Simulation summary

1. Sr₃InO in Pm3̄m: PBEsol bulk modulus 43 GPa
2. Li₂MgGeSe₄ in I4̄: r2SCAN static εr 7.3
3. TiNiIrSn in I4̄m2, using the TiIrRhSn cell parameters: AM05 magnetic moment per atom 0.22 μB per atom
4. monoclinic hafnia, +3% strain applied along the [001] axis: r2SCAN lowest zone-centre optic mode frequency (negative when imaginary) 106.4 cm⁻¹, directionally averaged lattice thermal conductivity κL at 300 K 10.22 W/m·K, average κL at 300 K (isotopically pure) 10.26 W/m·K [experiment: unstrained HfO2 (monoclinic, P21/c): thermal conductivity = 1.14 W/(m K)]